DFT results

- Pd6Te5Se [R32]: r2SCAN (remark: doubtful: it includes the strain energy of another functional's geometry) excess enthalpy over a mechanical mixture of P63/mmc PdSe and P63/mmc PdTe 6.746 meV atom⁻¹